Simulation summary

NiScGe (No. 62) was studied in r²SCAN, where its fraction of incident solar radiation absorbed by a flat surface equals 50 %, its Q_LSP (−ε′/ε″) at 633 nm equals 0.00 and its reflectance at 633 nm equals 48 %.
InMgLi (No. 107) was studied in r²SCAN, where its fraction of incident solar radiation absorbed by a flat surface equals 26 %, its Q_LSP (−ε′/ε″) at 350 nm equals 1.95, its reflectance at 350 nm equals 78 %, its daylight transmittance at a film thickness of 10 nm equals 13 % and its reflectance difference between polarizations at 350 nm equals 2 points.
Within r²SCAN, Y3CSb (No. 221) is found to have a fraction of incident solar radiation absorbed by a flat surface of 52 %, a Q_LSP (−ε′/ε″) at 633 nm of 0.27, a reflectance at 633 nm of 43 %, a reflectance difference between polarizations at 633 nm of 0 points and a plasma frequency anisotropy ω_p,mid/ω_p,max along the principal axes of 1.
Within r²SCAN, YAu2Zn (Fm-3m) is found to have a fraction of incident solar radiation absorbed by a flat surface of 24 %, a Q_LSP (−ε′/ε″) at 633 nm of 1.73, a reflectance at 633 nm of 78 % and a daylight transmittance at a film thickness of 10 nm of 44 %.
PdNb3 (No. 223) was studied in r²SCAN, where its fraction of incident solar radiation absorbed by a flat surface equals 31 %, its Q_LSP (−ε′/ε″) at 633 nm equals 0.17, its reflectance at 633 nm equals 66 %, its daylight transmittance at a film thickness of 10 nm equals 11 %, its reflectance difference between polarizations at 633 nm equals 0 points and its plasma frequency anisotropy ω_p,mid/ω_p,max along the principal axes equals 1.
tugarinovite (MoO2) was studied in r²SCAN, where its fraction of incident solar radiation absorbed by a flat surface equals 58 % and its daylight transmittance at a film thickness of 200 nm equals 2 %.
Within r²SCAN, Al8Cu3Pt (No. 221) is found to have a fraction of incident solar radiation absorbed by a flat surface of 27 %, a Q_LSP (−ε′/ε″) at 532 nm of 0.00, a reflectance at 532 nm of 29 %, a daylight transmittance at a film thickness of 10 nm of 54 % and a reflectance difference between polarizations at 532 nm of 0 points.
YCuSn (P63mc) was studied in r²SCAN, where its fraction of incident solar radiation absorbed by a flat surface equals 50 %, its Q_LSP (−ε′/ε″) at 555 nm equals 0.14, its reflectance at 555 nm equals 57 %, its daylight transmittance at a film thickness of 10 nm equals 18 %, its reflectance difference between polarizations at 555 nm equals 18 points and its plasma frequency anisotropy ω_p,mid/ω_p,max along the principal axes equals 1.